Simulation summary

crystal & symmetry & system & functional & remark & result \\
\hline
rhombohedral Pt2CuSi4 & R-3m, no. 166 & - & DFT-r2SCAN & - & net moment 0.00 μB per atom \\
cubic Rb2NaTmCl6 & Fm-3m, no. 225 & - & r2SCAN+rVV10 & - & density 3.35 g/cm³; energy above competing phases 10 meV/atom \\
(100) cubic MgZn3S4 surface & P-43m, no. 215 & - & DFT-r2SCAN & - & surface energy 0.75 J/m² \\
trirutile-type lithium hexafluoromolybdate(IV) & - & - & r2SCAN+U & the magnetic order is undecided & net moment 0.22 μB per atom \\
rhombohedral Bi3ScS6 & R-3, no. 148 & - & DFT-r2SCAN & - & lattice thermal conductivity in its best direction at 300 K by the Boltzmann equation in r2SCAN 1.20 W/(m K) \\
(101) orthorhombic ErNiSn surface & Pnma, no. 62 & nonmagnetic calculation & DFT-r2SCAN & - & surface energy 1.19 J/m² \\
rhombohedral CaMg3(CO3)4 & R-3, no. 148 & - & DFT-r2SCAN & - & electronic permittivity 2.66; lowest optical vibration at Γ 117 cm⁻¹; highest vibration at Γ, with the longitudinal shift 1595 cm⁻¹; mean frequency of the polar vibrations 227 cm⁻¹ \\
tetragonal Y3ZrPd12 & P4/mmm, no. 123 & - & DFT-r2SCAN & - & net moment 0.00 μB per atom \\
orthorhombic ScAlN2 & Pmc2_1, no. 26 & - & DFT-r2SCAN & - & density 3.42 g/cm³; energy above competing phases 197 meV/atom; cohesive energy 6.01 eV/atom \\
(311) orthorhombic PbTi2O6 surface & Pbcn, no. 60 & - & DFT-r2SCAN & - & surface energy 1.00 J/m² \\
monoclinic Ti3CO3 & P2_1/m, no. 11 & - & DFT-r2SCAN & - & shear modulus 113 GPa; Young's modulus 277 GPa \\
tetragonal GaSiO3 & I4_1/a, no. 88 & - & DFT-HSE06 & - & theoretical band gap 4.80 eV \\
monoclinic TlMn2S4 & P2/m, no. 10 & - & r2SCAN+U & - & energy of formation -0.62 eV per atom \\
Mg2RuSn & P63/mmc & - & DFT-r2SCAN & - & density 5.78 g/cm³; energy above competing phases 28 meV/atom; cohesive energy 3.41 eV/atom; states at Fermi level 0.54 per eV per atom \\
triclinic Ca4Ti3SnSi4O20 & P-1, no. 2 & - & DFT-r2SCAN & - & bulk modulus 132 GPa \\
tetragonal Cd4BeS5 & I-4, no. 82 & - & HSE06, with r2SCAN's spin-orbit correction & - & theoretical band gap in the photodiode 2.62 eV \\